{"formula": "amorphous oxide of In and Ga in the atomic ratio 1:5", "case": "In atom (neighbours O at 2.07, 2.08, 2.13, 2.15 and 2.15 Å; nearest metal Ga at 2.93 Å; 3.0 Å from the defect) at an O vacancy (charge +2; the missing O was bonded to 2 In and 2 Ga; nearest metals Ga at 2.0 Å, In at 2.4 Å, In at 3.0 Å, Ga at 3.1 Å and In at 3.3 Å)", "xc": "r2SCAN ΔSCF", "remark": "not checked against measurements; a learned potential made the glass; includes a lasting rearrangement of the glass; without the cell's charged background, about 0.2 eV higher per unit of positive charge", "In 3d core-level binding energy shift relative to the In average in the defect-free film [eV]": 0.38}
{"formula": "am-InGaZnO4", "case": "In atom (with a share of the trapped electrons; neighbours O at 2.20, 2.25, 2.41 and 2.44 Å; nearest metal Zn at 2.67 Å; 2.06 Å from the defect) at an O vacancy holding one H (charge -1; as H on metal; the missing O was bonded to 2 In, 1 Ga and 1 Zn; nearest metals In at 2.1 Å, Ga at 2.1 Å, Zn at 2.2 Å, In at 2.3 Å and Zn at 3.3 Å)", "xc": "LAK ΔSCF on r2SCAN geometries", "remark": "not checked against measurements; a learned potential made the glass; it may ionize in a larger cell; metals trap two of the electrons, and in HSE06 such forms are almost never as stable as charge +1; without the cell's charged background, about 0.2 eV higher per unit of positive charge", "In 3d core-level binding energy shift relative to the In average in the defect-free film [eV]": -0.57}
{"formula": "amorphous oxide of In and Ga in the atomic ratio 3:1", "case": "In atom (with a share of the trapped electrons; neighbours O at 2.07, 2.09, 2.09 and 2.31 Å; nearest metal Ga at 2.79 Å; 1.86 Å from the defect) at an O vacancy (charge 0; the missing O was bonded to 3 In and 1 Ga; nearest metals Ga at 1.6 Å, In at 1.9 Å, In at 2.4 Å, In at 2.5 Å and In at 3.7 Å)", "xc": "r2SCAN ΔSCF", "remark": "not checked against measurements; a learned potential made the glass", "In 3d core-level binding energy shift relative to the In average in the defect-free film [eV]": -0.29}
{"formula": "amorphous In-Ga-Zn oxide (In:Ga:Zn = 10:1:1)", "case": "In atom (with a share of the trapped electrons; neighbours O at 2.12, 2.14, 2.15, 2.21 and 2.25 Å; nearest metal Zn at 3.18 Å; 2.26 Å from the defect) at an O vacancy (charge 0; the missing O was bonded to 4 In; nearest metals In at 1.7 Å, In at 2.3 Å, In at 2.6 Å, In at 2.7 Å and Ga at 3.4 Å)", "xc": "LAK ΔSCF on r2SCAN geometries", "remark": "not checked against measurements; a learned potential made the glass; it may ionize in a larger cell", "In 3d core-level binding energy shift relative to the In average in the defect-free film [eV]": -0.45}
{"formula": "amorphous In-Ga-Zn oxide (In:Ga:Zn = 5:1:3)", "case": "In atom (with a share of the trapped electrons; neighbours O at 2.08, 2.10 and 2.20 Å; nearest metal Zn at 2.64 Å; 3.13 Å from the defect) at interstitial H (charge -1; as a hydroxyl; nearest metals Ga at 2.4 Å, Ga at 2.5 Å, In at 2.6 Å, Zn at 3.0 Å and In at 3.1 Å)", "xc": "r2SCAN ΔSCF", "remark": "not checked against measurements; a learned potential made the glass; it may ionize in a larger cell; metals trap two of the electrons, and in HSE06 such forms are almost never as stable as charge +1; includes a lasting rearrangement of the glass; without the cell's charged background, about 0.2 eV higher per unit of positive charge", "In 3d core-level binding energy shift relative to the In average in the defect-free film [eV]": -0.68}
{"formula": "amorphous 1:2:1 indium-gallium-zinc oxide", "case": "In atom (neighbours O at 2.08, 2.13, 2.15, 2.16 and 2.27 Å; nearest metal In at 3.21 Å), quenched structure 1, no defects", "xc": "HSE06 ΔSCF on r2SCAN geometries", "remark": "not checked against measurements; a learned potential made the glass", "In 3d core-level binding energy shift relative to the In average in the defect-free film [eV]": 0.11}
{"formula": "amorphous 1:1:2 indium-gallium-zinc oxide", "case": "In atom (with a share of the trapped electrons; neighbours O at 2.13, 2.17 and 2.24 Å; nearest metal Zn at 2.61 Å; 1.51 Å from the defect) at an O vacancy (charge 0; the missing O was bonded to 1 In, 1 Ga and 2 Zn; nearest metals In at 1.5 Å, Zn at 2.2 Å, Zn at 2.3 Å, Ga at 2.7 Å and Zn at 3.5 Å)", "xc": "HSE06 ΔSCF on r2SCAN geometries", "remark": "not checked against measurements; a learned potential made the glass", "In 3d core-level binding energy shift relative to the In average in the defect-free film [eV]": -0.16}
{"formula": "amorphous 2:1:1 indium-gallium-zinc oxide", "case": "In atom (neighbours O at 2.10, 2.12, 2.28, 2.32 and 2.34 Å; H at 1.82 Å; nearest metal In at 3.15 Å; 1.81 Å from the defect) at an O vacancy holding one H (charge -1; as H on metal; the missing O was bonded to 3 In and 1 Ga; nearest metals In at 1.8 Å, In at 2.4 Å, Ga at 2.6 Å, In at 3.5 Å and In at 3.6 Å)", "xc": "HSE06 ΔSCF on r2SCAN geometries", "remark": "not checked against measurements; a learned potential made the glass; it may ionize in a larger cell; metals trap two of the electrons, and in HSE06 such forms are almost never as stable as charge +1; includes a lasting rearrangement of the glass; without the cell's charged background, about 0.2 eV higher per unit of positive charge", "In 3d core-level binding energy shift relative to the In average in the defect-free film [eV]": -0.35}
{"formula": "amorphous In2O3", "case": "In atom (with a share of the trapped electrons; neighbours O at 2.01, 2.15 and 2.17 Å; nearest metal In at 2.73 Å; 5.79 Å from the defect) at interstitial H (charge -1; as a hydroxyl; nearest metals In at 2.6 Å, In at 2.7 Å, In at 2.8 Å, In at 2.9 Å and In at 3.0 Å)", "xc": "HSE06 ΔSCF on r2SCAN geometries", "remark": "not checked against measurements; a learned potential made the glass; metals trap two of the electrons, and in HSE06 such forms are almost never as stable as charge +1; includes a lasting rearrangement of the glass; without the cell's charged background, about 0.2 eV higher per unit of positive charge", "In 3d core-level binding energy shift relative to the In average in the defect-free film [eV]": 0.07}
{"formula": "CuAu-I ordered In0.5Ga0.5As", "sg": "P-4m2, no. 115", "case": "As on the Ga site, In and Ga in alternate (001) planes (the real alloy is mostly random), charge +2, atom: In with 4 As at 2.61 to 2.68 Å, 4.2 Å from the defect", "xc": "HSE06 ΔSCF on r2SCAN geometries", "remark": "such values missed their lab check, which had only other elements; one k-point can split like atoms by about 0.3 eV", "In 3d core-level shift (CLS) referenced to the ideal bulk crystal [eV]": 0.49}
{"formula": "amorphous 3:2:1 indium-gallium-zinc oxide", "case": "In atom (neighbours O at 2.02, 2.07, 2.17, 2.22, 2.35 and 2.49 Å; nearest metal In at 3.09 Å; 2.64 Å from the defect) at interstitial H (charge +1; as a hydroxyl; nearest metals Ga at 2.4 Å, In at 2.6 Å, In at 2.9 Å, In at 2.9 Å and In at 3.1 Å)", "xc": "r2SCAN ΔSCF", "remark": "not checked against measurements; a learned potential made the glass; includes a lasting rearrangement of the glass; without the cell's charged background, about 0.2 eV higher per unit of positive charge", "In 3d core-level binding energy shift relative to the In average in the defect-free film [eV]": 0.30}
{"formula": "amorphous In-Ga-Zn oxide (In:Ga:Zn = 4:2:3)", "case": "In atom (with a share of the trapped electrons; neighbours O at 2.12, 2.20, 2.21, 2.23 and 2.29 Å; nearest metal In at 2.81 Å; 2.09 Å from the defect) at an O vacancy (charge 0; the missing O was bonded to 3 In; nearest metals In at 1.5 Å, In at 2.1 Å, In at 2.5 Å, Zn at 2.8 Å and Zn at 3.3 Å)", "xc": "HSE06 ΔSCF on r2SCAN geometries", "remark": "not checked against measurements; a learned potential made the glass", "In 3d core-level binding energy shift relative to the In average in the defect-free film [eV]": -0.52}
{"formula": "amorphous In-Ga-Zn oxide (In:Ga:Zn = 5:1:6)", "case": "In atom (with a share of the trapped electrons; neighbours O at 2.06, 2.13, 2.25 and 2.27 Å; nearest metal Zn at 3.18 Å; 1.96 Å from the defect) at an O vacancy holding one H (charge -1; as H on metal; the missing O was bonded to 1 In, 1 Ga and 1 Zn; nearest metals In at 1.7 Å, In at 2.0 Å, In at 2.3 Å, Zn at 2.3 Å and Zn at 3.7 Å)", "xc": "r2SCAN ΔSCF", "remark": "not checked against measurements; a learned potential made the glass; the structure isn't a minimum in HSE06; metals trap two of the electrons, and in HSE06 such forms are almost never as stable as charge +1; without the cell's charged background, about 0.2 eV higher per unit of positive charge", "In 3d core-level binding energy shift relative to the In average in the defect-free film [eV]": -0.39}
{"formula": "amorphous 3:1:2 indium-gallium-zinc oxide", "case": "In atom (neighbours O at 2.15, 2.16, 2.20, 2.26 and 2.27 Å; H at 1.78 Å; nearest metal Ga at 3.13 Å; 1.78 Å from the defect) at interstitial H (charge -1; as H on metal; nearest metals In at 1.8 Å, Zn at 1.8 Å, In at 2.8 Å, Zn at 2.8 Å and Zn at 3.0 Å)", "xc": "LAK ΔSCF on r2SCAN geometries", "remark": "not checked against measurements; a learned potential made the glass; usually not the lowest form at this charge; includes a lasting rearrangement of the glass; without the cell's charged background, about 0.2 eV higher per unit of positive charge", "In 3d core-level binding energy shift relative to the In average in the defect-free film [eV]": -0.20}
{"formula": "amorphous In-Ga-Zn oxide (In:Ga:Zn = 3:1:1)", "case": "In atom (with a share of the trapped electrons; neighbours O at 2.12, 2.16, 2.18 and 2.57 Å; nearest metal Zn at 2.93 Å; 1.77 Å from the defect) at an O vacancy (charge 0; the missing O was bonded to 2 In and 2 Zn; nearest metals In at 1.8 Å, Zn at 2.0 Å, Zn at 2.1 Å, In at 2.4 Å and Zn at 3.2 Å)", "xc": "r2SCAN ΔSCF", "remark": "not checked against measurements; a learned potential made the glass", "In 3d core-level binding energy shift relative to the In average in the defect-free film [eV]": -0.53}
{"formula": "a-Al2O3/a-In3GaZn2O8 stack", "case": "In atom (bonded to 3 O at 2.11 to 2.21 Å and 1 Ga at 2.71 Å; 1.6 Å from the defect's centre; 1.0 Å into the amorphous In3GaZn2O8 from the interface) at an O vacancy (charge 0; 0.1 Å into the amorphous In3GaZn2O8 from the interface) in a stack", "xc": "PBEsol ΔSCF on HSE06 geometries", "remark": "atoms' shifts narrowly missed their lab check; one small model of the interface; not converged with the cell's size", "In 3d binding energy shift relative to the average inside the defect-free amorphous In3GaZn2O8 [eV]": 0.24, "In 3d ΔBE (initial-state part, ref. mean BE inside a-In3GaZn2O8 without the defect) [eV]": 0.49, "final-state contribution to the In 3d core-level shift relative to the mean line inside defect-free amorphous In3GaZn2O8 [eV]": -0.25}
{"formula": "amorphous 1:3:2 indium-gallium-zinc oxide", "case": "In atom (neighbours O at 2.08, 2.13, 2.13, 2.14 and 2.16 Å; nearest metal Ga at 2.97 Å), quenched structure 7, no defects", "xc": "LAK ΔSCF on r2SCAN geometries", "remark": "not checked against measurements; a learned potential made the glass", "In 3d core-level binding energy shift relative to the In average in the defect-free film [eV]": 0.15}
{"formula": "amorphous oxide of In and Zn in the atomic ratio 5:1", "case": "In atom (with a share of the trapped electrons; neighbours O at 2.11, 2.16, 2.25, 2.34 and 2.62 Å; nearest metal In at 2.98 Å; 2.4 Å from the defect) at an O vacancy (charge 0; the missing O was bonded to 4 In; nearest metals In at 2.0 Å, In at 2.1 Å, In at 2.3 Å, In at 2.4 Å and In at 3.5 Å)", "xc": "HSE06 ΔSCF on r2SCAN geometries", "remark": "not checked against measurements; a learned potential made the glass; it may ionize in a larger cell", "In 3d core-level binding energy shift relative to the In average in the defect-free film [eV]": -0.60}
{"formula": "Al2O3 on the In-terminated InP(001) surface", "case": "In atom (bonded to 3 O at 2.06 to 2.35 Å and 2 P at 2.57 to 2.73 Å; 0.3 Å into the InP from the interface) in a stack", "xc": "PBEsol ΔSCF on HSE06 geometries", "remark": "atoms' shifts narrowly missed their lab check; one small model of the interface", "In 3d binding energy shift relative to the average inside the InP layer [eV]": -0.11, "initial-state component of the indium 3d chemical shift from the mean peak position inside the InP [eV]": -0.59, "final-state contribution to the In 3d core-level shift relative to the mean line inside the InP [eV]": 0.48}
{"formula": "amorphous oxide of In and Zn in the atomic ratio 1:1", "case": "metal atom (of those within 4 Å) whose 1s level changes most at interstitial H (charge +1)", "xc": "LAK ΔSCF on r2SCAN geometries", "remark": "not checked against measurements; a learned potential made the glass; without the cell's charged background, about 0.2 eV higher per unit of positive charge; most sites include a lasting rearrangement of the glass", "mean In 3d core-level binding-energy shift over 8 In sites (relative to the In mean in the defect-free film) [eV]": 0.16, "lowest In 3d binding energy shift among 8 In sites with respect to the In average in the defect-free film [eV]": 0.00, "In 3d binding energy minus its mean over In atoms in the defect-free film, highest of 8 sites where the atom in question is In [eV]": 0.43, "average In 3d binding energy shift of the 4 In atoms coordinated by 5 O, with respect to the In average in the defect-free film [eV]": 0.15, "average In 3d binding energy shift of the 4 In atoms coordinated by 6 O, with respect to the In average in the defect-free film [eV]": 0.17}
{"formula": "Al2O3 on In0.5Ga0.5As(001) with cation termination", "case": "In atom (bonded to 2 O at 2.07 to 2.10 Å and 2 As at 2.65 to 2.67 Å; 0.5 Å into the In0.5Ga0.5As from the interface) in a stack", "xc": "r2SCAN ΔSCF on HSE06 geometries", "remark": "atoms' shifts narrowly missed their lab check; one small model of the interface; the alloy is an ordered stand-in", "In 3d binding energy shift relative to the average inside the In0.5Ga0.5As layer [eV]": 0.37}
{"formula": "amorphous In-Ga-Zn oxide (In:Ga:Zn = 1:1:4)", "case": "In atom (with a share of the trapped electrons; neighbours O at 2.19, 2.28, 2.34 and 2.63 Å; nearest metal In at 3.36 Å; 1.83 Å from the defect) at an O vacancy (charge 0; the missing O was bonded to 2 In and 2 Zn; nearest metals In at 1.8 Å, In at 2.2 Å, Zn at 2.4 Å, Zn at 3.0 Å and Zn at 3.4 Å)", "xc": "LAK ΔSCF on r2SCAN geometries", "remark": "not checked against measurements; a learned potential made the glass; it may ionize in a larger cell", "In 3d core-level binding energy shift relative to the In average in the defect-free film [eV]": -0.35}
{"formula": "Al2O3 on the In-terminated InAs(001) surface", "case": "In atom (bonded to 1 H at 1.80 Å, 2 O at 2.23 to 2.39 Å and 2 As at 2.59 to 2.63 Å; 1.0 Å into the InAs from the interface) in a stack", "xc": "PBEsol ΔSCF on HSE06 geometries", "remark": "atoms' shifts narrowly missed their lab check; one small model of the interface", "In 3d binding energy shift relative to the average inside the InAs layer [eV]": -0.23, "initial-state component of the indium 3d chemical shift from the mean peak position inside the InAs [eV]": -0.55, "final-state contribution to the In 3d core-level shift relative to the mean line inside the InAs [eV]": 0.32}
{"formula": "amorphous In-Ga-Zn oxide (In:Ga:Zn = 4:1:1)", "case": "In atom (neighbours O at 2.06, 2.12, 2.15, 2.17 and 2.23 Å; nearest metal In at 3.16 Å; 3.5 Å from the defect) at interstitial H (charge +1; as a hydroxyl; nearest metals In at 2.6 Å, In at 2.6 Å, In at 2.7 Å, In at 3.2 Å and In at 3.5 Å)", "xc": "LAK ΔSCF on r2SCAN geometries", "remark": "not checked against measurements; a learned potential made the glass; the structure isn't a minimum in HSE06; without the cell's charged background, about 0.2 eV higher per unit of positive charge", "In 3d core-level binding energy shift relative to the In average in the defect-free film [eV]": 0.12}
{"formula": "a-Al2O3/a-InGaZnO4 stack", "case": "In atom (bonded to 6 O at 2.05 to 2.38 Å; 3.5 Å into the amorphous InGaZnO4 from the interface) in a stack", "xc": "HSE06 ΔSCF", "remark": "atoms' shifts narrowly missed their lab check; one small model of the interface", "ΔBE(In 3d) vs. the amorphous InGaZnO4 interior mean [eV]": -0.10}
{"formula": "amorphous 2:3:1 indium-gallium-zinc oxide", "case": "In atom (neighbours O at 2.04, 2.16, 2.24, 2.28 and 2.39 Å; nearest metal Zn at 3.24 Å; 3.01 Å from the defect) at interstitial H (charge +1; as a hydroxyl; nearest metals Ga at 2.6 Å, In at 2.6 Å, Ga at 2.7 Å, In at 2.8 Å and In at 3.0 Å)", "xc": "r2SCAN ΔSCF", "remark": "not checked against measurements; a learned potential made the glass; without the cell's charged background, about 0.2 eV higher per unit of positive charge", "In 3d core-level binding energy shift relative to the In average in the defect-free film [eV]": 0.65}
{"formula": "a-HfO2/a-InGa3Zn2O8 stack", "case": "In atom (bonded to 3 O at 2.11 to 2.24 Å and 1 Zn at 2.76 Å; 1.6 Å from the defect's centre; 1.4 Å into the amorphous InGa3Zn2O8 from the interface) at an O vacancy (charge 0; 2.5 Å into the amorphous InGa3Zn2O8 from the interface) in a stack", "xc": "r2SCAN ΔSCF on HSE06 geometries", "remark": "atoms' shifts narrowly missed their lab check; one small model of the interface", "In 3d binding energy shift relative to the average inside the defect-free amorphous InGa3Zn2O8 [eV]": -0.14}
{"formula": "amorphous oxide of In and Ga in the atomic ratio 1:1", "case": "In atom (with a share of the trapped electrons; neighbours O at 2.07, 2.21, 2.31 and 2.58 Å; nearest metal Ga at 2.70 Å; 2.06 Å from the defect) at an O vacancy holding one H (charge -1; as H on metal; the missing O was bonded to 4 In; nearest metals In at 2.1 Å, In at 2.3 Å, In at 2.3 Å, In at 2.6 Å and Ga at 3.1 Å)", "xc": "r2SCAN ΔSCF", "remark": "not checked against measurements; a learned potential made the glass; it may ionize in a larger cell; metals trap two of the electrons, and in HSE06 such forms are almost never as stable as charge +1; without the cell's charged background, about 0.2 eV higher per unit of positive charge", "In 3d core-level binding energy shift relative to the In average in the defect-free film [eV]": -1.08}
{"formula": "amorphous oxide of In and Ga in the atomic ratio 1:2", "case": "In atom (with a share of the trapped electrons; neighbours O at 2.07, 2.13, 2.18 and 2.37 Å; nearest metal In at 2.88 Å; 2.19 Å from the defect) at an O vacancy holding one H (charge -1; as H on metal; the missing O was bonded to 4 In; nearest metals In at 2.0 Å, In at 2.1 Å, In at 2.2 Å, In at 2.8 Å and Ga at 3.3 Å)", "xc": "LAK ΔSCF on r2SCAN geometries", "remark": "not checked against measurements; a learned potential made the glass; metals trap two of the electrons, and in HSE06 such forms are almost never as stable as charge +1; without the cell's charged background, about 0.2 eV higher per unit of positive charge", "In 3d core-level binding energy shift relative to the In average in the defect-free film [eV]": -0.49}
{"formula": "amorphous SiO2 on amorphous InGaZnO4", "case": "In atom (bonded to 5 O at 2.02 to 2.25 Å; 2.6 Å from the defect's centre; 1.0 Å into the amorphous InGaZnO4 from the interface) at an O vacancy with added H (charge +2; spin moment 1 μB; 1.4 Å into the amorphous InGaZnO4 from the interface) in a stack", "xc": "r2SCAN ΔSCF on HSE06 geometries", "remark": "atoms' shifts narrowly missed their lab check; one small model of the interface; the mean of any spin-split line; includes a wider rearrangement of the stack; atoms move off their sites; the passivant doesn't stay bonded at the defect", "In 3d binding energy shift relative to the average inside the defect-free amorphous InGaZnO4 [eV]": 1.13}
{"formula": "a-Al2O3/a-InGa3Zn2O8 stack", "case": "In atom (bonded to 5 O at 2.03 to 2.31 Å; 3.1 Å from the defect's centre; 2.4 Å into the amorphous InGa3Zn2O8 from the interface) at an O vacancy with added 2 H (charge +4; 0.7 Å into the amorphous InGa3Zn2O8 from the interface) in a stack", "xc": "r2SCAN ΔSCF on HSE06 geometries", "remark": "atoms' shifts narrowly missed their lab check; one small model of the interface; includes a wider rearrangement of the stack; the passivant doesn't stay bonded at the defect", "XPS binding-energy shift of In 3d from the same atom's defect-free value [eV]": 0.91}
{"formula": "zinc-blende InP", "sg": "F-43m", "case": "vacancy of In next to a vacancy of P, charge -2, atom: In with 3 P at 2.61 to 2.67 Å and 1 In at 3.15 Å, 2.1 Å from the defect", "xc": "PBEsol ΔSCF on r2SCAN geometries", "remark": "such values missed their lab check, which had only other elements; one k-point can split like atoms by about 0.3 eV", "In 3d core-level shift (CLS) referenced to the ideal bulk crystal [eV]": -0.45}